Calculated properties

| crystal | system | method | remark | shortest H–Mo bond length between adsorbate and surface [Å] | max. C-Si bond length (adsorbate) [Å] | Si–H bond distance in the adsorbate [Å] |
|---|---|---|---|---|---|---|
| SiH(CH3)3 adsorbed on Mo(110) precovered with 5.3 Br per nm² | 1.12 nm² cell | rev-vdW-DF2 | the layer rearranges into a higher form than its reference, and a lower one may exist | 2.02 | 1.88 | 1.56 |